## Ag16Y15SbSe32(11-1) (P1)
r2SCAN results
specific surface energy: 0.53 J/m^2

## CePa2O7 (R-3m), (01-12) surface
r2SCAN results
specific surface energy: 0.83 J/m^2

## Hf6Sr24O35S(210) (P1)
r2SCAN results
specific surface energy: 0.83 J/m^2

## Mg4Hg11CrS16 (I-42m), (110) surface
r²SCAN+rVV10 results
remark: perhaps lowered by a distortion
specific surface energy: 0.55 J/m^2

## Ni8GeSi7 (P-1), (010) surface, no spin
r2SCAN results
specific surface energy: 1.83 J/m^2

## yttrium aluminum titanium oxide (Y16Al15TiO48) (P-1), (211) face
r2SCAN results
specific surface energy: 1.77 J/m^2

## TiNi6Zn5 (P2/m), (121) surface, no spin
r2SCAN results
specific surface energy: 1.73 J/m^2

## cadmium zinc selenide (CdZn2Se3) (Cmc2_1), (110) face
r²SCAN+rVV10 results
specific surface energy: 0.48 J/m^2

## barium lutetium tungsten oxide (Ba7LuW8O32) (I-4), (103) face
r2SCAN results
specific surface energy: 0.54 J/m^2

## CdCN2(11-20) (R-3m)
r2SCAN results
specific surface energy: 0.57 J/m^2

## intermetallic SrRh4Zn8(211) (I4/mmm)
r2SCAN results
specific surface energy: 1.34 J/m^2

## CdSbAs(11-20) (P3m1)
r²SCAN+rVV10 results
specific surface energy: 0.41 J/m^2